Computed values

- cubic spinel CuIn5S8: Boltzmann equation in r2SCAN fraction of the phonon thermal conductivity carried by interband tunneling at 300 K (r2SCAN BTE) 8.15 %, max-to-min anisotropy ratio of the phonon thermal conductivity at 300 K from r²SCAN BTE calculations 1.00, smallest principal value of the lattice thermal conductivity tensor at 300 K from the Boltzmann transport equation with r²SCAN 3.49 W m⁻¹ K⁻¹, mean ratio of phonon line width to phonon frequency at 300 K (DFT-BTE, r2SCAN) 2.59 %, κl,avg at T = 300 K (r²SCAN) 3.49 W m⁻¹ K⁻¹